DFT results

With HSE06 hybrid DFT, we obtain for a Si dangling bond (backed by three O) with added H near the interface of SiO2 on Si(001) under 1.5% biaxial tension (3.6 Å into the amorphous SiO2 from interface 2) (remark: one site in one model; shallow levels aren't counted; a lower structure may be missing) a stable defect charge state q from VBM to CBM of Si of 0.00 e.